Calculated properties

Task: estimate the optB88-vdW result for orthorhombic ordered Cd0.5Hg0.5S (Pmc21) (remark: doubtful: it includes the strain energy of another functional's geometry).
Answer: energy relative to the ordered Pna21 structure -0.007 meV/atom